With rev-vdW-DF2, we obtain for the band of the O-O stretch of OH bonded to Hf and O (one mode per cell) at the reacting site after the step O-HfCl3* + H2O2 → O-HfCl2(OOH)* + HCl (earlier: HfCl4 binds at O-H and loses Cl as HCl) on hydroxylated (101) face of α-cristobalite SiO2 with 4.9 OH nm⁻² present as single silanols (1.6 nm² cell) (remark: the product may have lower forms) a mean bond length ⟨r⟩ of the stretching bonds of 1.494 Å. Calculations on the band of the O-H stretch of OH bonded to Al (4 modes per cell) at the reacting site before the step O-H* + HfCl4 → O-HfCl3* + HCl on hydroxylated α-Al2O3(1-102) surface with 4.1 terminal and 4.1 bridging OH groups per nm² (1.2 nm² cell) with r2SCAN+rVV10 yield a mean bond length ⟨r⟩ of the stretching bonds of 0.958 Å and a Cartesian force constant of the bonded pair projected onto the bond axis of 51.0 eV/Å². Calculations on the band of the N-H stretch of NH bonded to Hf and Si (one mode per cell) at the reacting site after the step N-H* + Hf(NEtMe)4 → N-Hf(NEtMe)3* + HNEtMe on Si(100)-(2×1):H,NH2 (one of each per dimer, NH2 at the same end of every dimer in a row) (1.2 nm² cell) with r2SCAN+rVV10 (remark: the product may have lower forms) yield a mean bond length ⟨r⟩ of the stretching bonds of 1.018 Å and a Cartesian force constant of the bonded pair projected onto the bond axis of 40.5 eV/Å². With r2SCAN+rVV10, we obtain for the band of the symmetric N-H stretch of weakly hydrogen-bonded NH2 bonded to Si (one mode per cell) at the reacting site after the step N-H* + SiMe3(NMe2) → N-SiMe3* + HNMe2 on amorphous Si3N4 surface terminated with 4.3 NH2 and 4.3 NH groups per nm² (1.2 nm² cell) (remark: one small patch, and a learned potential made the glass; the product may have lower forms) a mean bond length ⟨r⟩ of the stretching bonds of 1.018 Å, a Cartesian force constant of the bonded pair projected onto the bond axis of 39.7 eV/Å² and a dHB(H···N) of 2.48 Å. Calculations on the band of the Mo-C stretch of C bonded to Mo and O (one mode per cell) at the reacting site after the step Mo(CO)6 → Mo(CO)5* + CO* on clean Cu(111) (0.9 nm² cell) with r2SCAN+rVV10 (remark: the product may have lower forms) yield a mean bond length ⟨r⟩ of the stretching bonds of 2.041 Å and a Cartesian force constant of the bonded pair projected onto the bond axis of 6.1 eV/Å². Calculations on the band of the symmetric W-N stretch of N bonded to two C and two W (mixed with the torsion of CH3 bonded to N; one mode per cell) at the reacting site after the step SiMe3(NMe2) → SiMe3* + NMe2* on (2×1)-O on W(110), 0.5 ML, threefold hollow adsorption (1.1 nm² cell) with PBEsol (remark: the product may have lower forms) yield a mean bond length ⟨r⟩ of the stretching bonds of 2.205 Å. With r2SCAN+rVV10, we obtain for the band of the symmetric C-H stretch of CH3 bonded to C (the lower in wavenumber of 2 such; one mode per cell) at the reacting site after the step ZnEt2 → ZnEt* + Et* on clean Ir(111) (1.0 nm² cell) (remark: the product may have lower forms) a mean bond length ⟨r⟩ of the stretching bonds of 1.099 Å. With PBEsol, we obtain for the band of the antisymmetric Mo-N stretch of N bonded to C and three Mo (the higher in wavenumber of 2 such; one mode per cell) at the reacting site after the step NMe2* → NMe* + CH3* (earlier: NMe2 is adsorbed alone) on clean Mo(110) (1.1 nm² cell) (remark: the product may have lower forms) a mean bond length ⟨r⟩ of the stretching bonds of 2.091 Å. With r2SCAN+rVV10, we obtain for the band of the Hf-O stretch of OH bonded to Hf and In (mixed with the In-O stretch of OH bonded to Hf and In; one mode per cell) at the reacting site after the step O-HfCl3* + H2O → O-HfCl2(OH)* + HCl (earlier: HfCl4 binds at O-H and loses Cl as HCl) on amorphous InGaZnO4 with 6.9 OH per nm² (1.2 nm² cell) (remark: one small patch, and a learned potential made the glass; other bonds also changed, which the equation doesn't show; the product may have lower forms) a mean bond length ⟨r⟩ of the stretching bonds of 2.159 Å and a Cartesian force constant of the bonded pair projected onto the bond axis of 5.7 eV/Å². Calculations on the band of the antisymmetric N-C stretch of CH3 bonded to N (mixed with the rock of CH3 bonded to N; the lower in wavenumber of 2 such; one mode per cell) at the reacting site after the step Hf(NMe2)4 → Hf(NMe2)3* + NMe2* on clean p(2×2)-reconstructed Ge(100) surface with asymmetric dimers (1.3 nm² cell) with rev-vdW-DF2 (remark: the product may have lower forms) yield a mean bond length ⟨r⟩ of the stretching bonds of 1.477 Å. With PBEsol, we obtain for the band of the Hf-Cl stretch of Cl bonded to Hf (one mode per cell) at the reacting site after the step O-HfCl3* + H2O → O-HfCl2(OH)* + HCl (earlier: HfCl4 binds at O-H and loses Cl as HCl) on ZrO2(-111) (monoclinic, hydroxylated, 4.5 bridging OH/nm²) (1.3 nm² cell) (remark: the product may have lower forms) a mean bond length ⟨r⟩ of the stretching bonds of 2.378 Å. With PBEsol, we obtain for the band of the C-O stretch of CO bonded to Ru (mixed with the C-O stretch of CO bonded to W; 2 modes per cell) at the reacting site after the step W(CO)5* → W(CO)4* + CO* (earlier: W(CO)6 dissociates at its bond to CO) on bare Ru(0001) (1.0 nm² cell) (remark: the product may have lower forms) a mean bond length ⟨r⟩ of the stretching bonds of 1.159 Å. Calculations on the band of the symmetric C-H stretch of CH3 bonded to Mg and Si (one mode per cell) at the reacting site after the step SiMe3(NMe2) → SiMe3* + NMe2* on clean MgO(100) (1.4 nm² cell) with rev-vdW-DF2 (remark: the product may have lower forms) yield a mean bond length ⟨r⟩ of the stretching bonds of 1.105 Å. Calculations on the band of the antisymmetric C-H stretch of CH3 bonded to Si (3 modes per cell) at the reacting site after the step SiMe2(NMe2)2 → SiMe2(NMe2)* + NMe2* on clean (-111) facet of m-HfO2 (1.3 nm² cell) with PBEsol (remark: the product may have lower forms) yield a mean bond length ⟨r⟩ of the stretching bonds of 1.103 Å.